Calculated properties

C2H4 adsorbed on Ru(0001) precovered with 9.8 CH per nm², 1.02 nm² cell | rev-vdW-DF2 | d(C_ads–Ru_surf), shortest 2.19 angstrom | d(H_ads–Ru_surf), shortest 2.00 angstrom | maximum C-H bond length within the adsorbate 1.14 angstrom | adsorbate C–C bond length 1.43 angstrom